tungsten monocarbide (WC) (space group P$\bar{6}$m2), Mo impurity, rich limits from the elemental reference phases or the onset of spontaneous vacancy formation, neglecting secondary compound phases by RPBE on r2SCAN geometries (remark: the same calculation in r2SCAN missed its lab check) → equilibrium activation energy of diffusion by W vacancies, from its most stable site (W-rich) 9.85 eV, equilibrium activation energy of diffusion by W vacancies, from its most stable site (C-rich) 9.45 eV
tungsten hemicarbide (W$_{2}$C) (space group P$\bar{3}$1m), Co impurity, rich limits from the elemental reference phases or the onset of spontaneous vacancy formation, neglecting secondary compound phases by RPBE on r2SCAN geometries (remark: the same calculation in r2SCAN missed its lab check; this route is in doubt) → equilibrium activation energy of diffusion by W vacancies, from its most stable site (W-rich) 3.78 eV, equilibrium activation energy of diffusion by W vacancies, from its most stable site (C-rich) 3.73 eV